NaCaLaH6 [P3]
functional: TASK
remark: doubtful
electron effective mass: 1.29 m_0

zinc metagermanate [C2/c]
functional: DFT (r2SCAN)
highest phonon frequency at q = 0 for the cell used in the calculation: 827.8 cm^-1

AlGa₂Pt₂ [P3̄m1]
functional: PET-OMat-S (machine-learned potential)
arithmetic mean of the Voigt and Reuss shear moduli: 49.96 GPa
VRH Young's modulus: 133.4 GPa
elastic stiffness constant C11: 191.9 GPa
elastic stiffness constant C12: 94.39 GPa
elastic stiffness constant C13: 105.5 GPa
elastic stiffness constant C33: 227.3 GPa

I₆LaRb₃ [C2/m]
functional: hybrid DFT (HSE06)
calculated minimum vertical band gap: 4.549 eV

O₈SSeW₂ [Cm]
functional: DFT-PBEsol
formation energy from the elements: -1.40 eV per atom

pyrochlore lutetium dititanate [Fd3̄m], under biaxial strain of +1% in the (001) plane
functional: r²SCAN+D3(BJ)-ATM
strain energy: 2.955 meV atom⁻¹
mean in-plane stress σ∥ (positive = tensile): 4.140 GPa

FeRh3Ga2 [P4/mmm]
functional: DFT-PBEsol
magnetization M: 0.68 μ_B/atom

LaYS2 [R3m]
functional: rSCAN
formation energy from the elements: -2.33 eV per atom

Cd₃Mg₂S₃Te₂ [R3m], -0.8% uniaxial deformation along [112̄0]
functional: hybrid DFT (HSE06)
calculated E_gap: 0.99 eV

BBaO₃Rb [C2/m]
functional: hybrid DFT (HSE06)
remark: doubtful: it includes the strain energy of another functional's geometry
formation energy from the elements: -2.47 eV per atom

CaIO₆RbSr [R3], at 2.5 gigapascals
functional: DFT (r2SCAN)
remark: without LO-TO splitting
highest-frequency Γ mode without LO–TO splitting: 740 cm^-1

O₆SeSnSr [P312]
functional: DFT-PBEsol
static dielectric constant: 10.5

BiSeZr [Immm]
functional: DFT-PBEsol
B0: 77 GPa

AcAlLi₂SSe₃ [Cm]
functional: SCAN0
calculated E_gap: 4.10 eV

LaO2 [Fm-3m]
functional: TASK
DOS within ~0.2 eV of EF: 1.901 states/eV per atom
mean carrier speed at the Fermi energy: 1.626 10⁵ m/s

Si₄TiZn₂Zr [P4mm]
functional: DFT-PBEsol
formation energy from the elements: -0.48 eV per atom

Rb2CAs2 [C2/m]
functional: MVS
remark: doubtful
electron effective mass: 1.22 m_0

Cu3In3SiSe8 [P-4]
functional: DFT-PBEsol
lowest zone-centre optic mode frequency (negative when imaginary): 49.54 cm^-1

BCr₂In [P6₃/mmc]
functional: hybrid DFT (HSE06)
remark: doubtful
B0: 53 GPa

LuMgNO [Pmc2₁], keeping the MgLaNO lattice
functional: DFT-PBEsol
remark: without LO-TO splitting
highest-frequency Γ mode without LO–TO splitting: 488 cm^-1

Cl₆InNa₂Sc [R3]
functional: DFT-PBEsol
B0: 20 GPa

DyIrSi₃ [I4mm]
functional: PBEsol+U
cell volume per atom: 16.8 A^3/atom

AuPtRuV [Pmmm]
functional: SevenNet-l3i5 (machine-learned potential)
remark: doubtful: the cell and its end members may not have kept one structure
ΔH_mix relative to VRuPt₂ (P4/mmm) and VRuAu₂ (P4/mmm): 11.00 meV atom⁻¹

Mg3Sc6HfTi2 [Cmmm]
functional: hybrid DFT (HSE06)
calculated E_gap: 0.00 eV

BaCa₄Te₅ [C2/m]
functional: DFT-PBEsol
hole effective mass (harmonic mean over directions): 0.319 m_0
arithmetic mean of the Voigt and Reuss shear moduli: 22.80 GPa
VRH Young's modulus: 57.03 GPa
νH: 0.251
longitudinal sound speed in the polycrystalline material: 3.826 km s⁻¹

Pt3Cu2 [P-3m1]
functional: DFT (r2SCAN)
remark: without LO-TO splitting
highest-frequency Γ mode without LO–TO splitting: 240 cm^-1

K2Li4LaAcAs4 [C2/m], -0.5% biaxial strain in the (001) plane
functional: DFT-PBEsol
remark: doubtful
average ε∞: 9.411
mean long-wavelength refractive index: 3.068

Ti₂Y [R3̄m]
functional: optB86b-vdW
cell volume per atom: 21.0 A^3/atom

HfInTiZn [P4mm]
functional: TPSS
formation energy from the elements: -0.18 eV per atom

Mg₃PbSe₂Te₂ [Amm2]
functional: AK13
hole effective mass (harmonic mean over directions): 1.085 m_0

stannite copper manganese tin selenide, +2% biaxial strain in (001), no Poisson relaxation
functional: N12
magnetization M: 0.59 μ_B/atom

F₆Ge₂Pb [C2/m]
functional: DFT (r2SCAN)
calculated E_gap: 3.64 eV